First-principles data

rhombohedral Rh2AuIn4 (R-3m, No. 166) by r2SCAN -> In 5p orbital occupancy per atom 1.8, occupied In 5p band centre relative to E_F -3.30 eV
Ba3SnO (Imma) by r²SCAN+rVV10 -> Ba 5p orbital occupancy per atom 5.9, occupied Ba 5p band centre relative to E_F -14.14 eV, Sn 5s orbital occupancy per atom 1.7, occupied Sn 5s band centre relative to E_F -6.45 eV, Sn 5p orbital occupancy per atom 4.3, occupied Sn 5p band centre relative to E_F -1.12 eV
orthorhombic RaZnOS (Cmcm, No. 63) by r2SCAN -> Zn 3d orbital occupancy per atom 9.9, Zn 3d-band center vs. VBM (occupied states) -5.76 eV, O 2p orbital occupancy per atom 5.4, O 2p-band center vs. VBM (occupied states) -2.08 eV, S 3p orbital occupancy per atom 5.3, S 3p-band center vs. VBM (occupied states) -1.81 eV
orthorhombic ScTi2P (Cmcm, No. 63) by r2SCAN -> Sc 3d orbital occupancy per atom 1.9, occupied Sc 3d band centre relative to E_F -1.37 eV, Ti 3d orbital occupancy per atom 3.0, occupied Ti 3d band centre relative to E_F -1.32 eV, P 3p orbital occupancy per atom 3.9, occupied P 3p band centre relative to E_F -4.08 eV